* SrLa2NiS2 [P-3m1]: r²SCAN cell volume per atom 26.4 Å^3/atom
* SbO2(OH)·H2O [#7]: r2SCAN+rVV10 shear modulus of elasticity 49 GPa, Young's modulus E 119 GPa
* Ti2TcFe [#166], (11-23) face: r²SCAN E_vac − EF 3.94 eV
* NdCuGe [#194]: r²SCAN shear modulus of elasticity 49 GPa, Young's modulus E 124 GPa
* Ga3Al4SbAs6 [#5]: HSE06 computed Eg^dir 1.71 eV, computed SOC-corrected band gap 1.60 eV, density ρ 4.44 g/cm³, decomposition energy ΔEd (compound minus competing phases) 14 meV atom⁻¹
* In4Sn3O12 [#2], (0 1 -1) face: r²SCAN γ_surf 1.09 J/m^2
* TaAsO5 [#40]: r²SCAN shear modulus of elasticity 39 GPa, Young's modulus E 90 GPa
* GeAs2O7 [C2]: G₀W₀@r2SCAN (with r2SCAN's spin-orbit coupling added) computed minimum direct band gap (G0W0+SOC) 5.55 eV, computed energy of the minimum direct gap above Eg in G₀W₀ with SO coupling 0.00 eV
* CsNb6W3Si18N36 [#187]: r²SCAN E_f -1.15 eV/atom
* LiZn2GaO4 [Pmn21]: an optimally tuned hybrid (PBE-based) short-range HFX fraction αSR (tuned) 28.6 %, spatial spread of the Wannier orbital on which the hybrid functional is tuned 0.98 Å²
* Ta5WCrC5 [#129]: r²SCAN cell volume per atom 11.8 Å^3/atom
* Na3LiMo6Se8 [#148], (02-21) face: r²SCAN (remark: perhaps lowered by a distortion) γ_surf 0.54 J/m^2
* BiSnTe3 [#160], (0001) face: RPBE CO adsorption energy using the revised PBE functional of Hammer, Hansen and Nørskov -0.01 eV, COOH adsorption energy using the revised PBE functional of Hammer, Hansen and Nørskov 0.52 eV, RPBE adsorption energy difference (CO minus COOH) -0.53 eV
* GdAl23GeSi5O48 [#1], (0 0 1) face: r²SCAN γ_surf 1.19 J/m^2
* ScCoSb [F-43m]: r²SCAN largest atomic magnetic moment 0.92 Bohr magnetons, μ_0M_s 0.00 T, absolute spin polarisation at the Fermi level 0.00 %, ferromagnetic stabilization energy relative to the lowest competing magnetic order -9 meV per magnetic atom
* Ca3TeO6 (calcium orthotellurate) [#148]: HSE06 computed energy band gap 5.01 eV
* Cs3BiO [#144], point defect H_i: r2SCAN+rVV10, against HSE06's band edges donor level below the CBM 0.96 eV, acceptor transition level relative to the valence band maximum 0.30 eV, depth ΔE of the deepest defect level from the closer of Ec and Ev 0.30 eV, E_f(H_i⁺, EF = E_VBM) 0.47 eV
* Nb20Co3Pt6Si [#6]: r²SCAN shear modulus of elasticity 99 GPa, Young's modulus E 257 GPa
* CdIn2S4 (cadmium indium sulfide) [#74], point defect V_In (q = 0): r²SCAN change in net magnetic moment per vacancy 0.00 Bohr magnetons
* FeSbSe [#14]: optB88-vdW total magnetic moment per atom 0.00 μB/atom
* Ti4In2C3 [#194]: r2SCAN+rVV10 E_f -0.81 eV/atom
* CaLa2S4 [I-42d]: r²SCAN E_f -2.49 eV/atom
* RuPt8 [P4/nmm]: r²SCAN cell volume per atom 15.1 Å^3/atom
* NaLi2TaSi4O12 [#5]: HSE06 computed Eg^dir 6.25 eV